Computed values

amorphous SiO2 with 4.1 OH/nm², reaction C6H4N3* + H2 → benzotriazole + H* at a full inhibitor layer of benzotriazole (bound by benzotriazole + OH* → C6H4N3* + H2O; 2.1 per nm²), cell footprint 1.45 nm²
functional: ωB97M-V//r2SCAN+rVV10
remark: r2SCAN+rVV10 missed its lab check on layers' densities and losses; one patch of a glass that a learned potential made; the slab has a lower form
activation barrier (from the adsorbed state): 1.73 eV
transition-state energy (relative to the separated reactants): 1.64 eV
reaction energy (from the separated reactants to the adsorbed products): -0.01 eV
reaction energy (from the separated reactants to the separated products): 0.97 eV
desorption energy of the gaseous product: 0.98 eV